{"formula": "Fe14MnGe", "sg": "Cmmm", "xc": "DFT-r2SCAN", "formation energy [eV/atom]": 0.0}
{"formula": "HgAg2SiSe4", "sg": "I-42m", "xc": "r²SCAN+rVV10", "formation energy [eV/atom]": -0.3}
{"formula": "FePd7", "sg": "I4/mmm", "xc": "DFT-r2SCAN", "formation energy [eV/atom]": -0.1}
{"formula": "Cs2SnN6H12", "sg": "P-3", "xc": "r²SCAN+rVV10", "formation energy [eV/atom]": -0.4}
{"formula": "NaAlSe2", "sg": "I4/mcm", "xc": "DFT-r2SCAN", "formation energy [eV/atom]": -1.2}
{"formula": "Sr4AlTaO8", "sg": "Cmmm", "xc": "DFT-r2SCAN", "formation energy [eV/atom]": -3.3}
{"formula": "V7AlBa24O40", "sg": "I-4m2", "xc": "r²SCAN+U", "formation energy [eV/atom]": -3.0}
{"formula": "Al5Ti2Sc", "sg": "I4/mmm", "xc": "DFT-r2SCAN", "formation energy [eV/atom]": -0.5}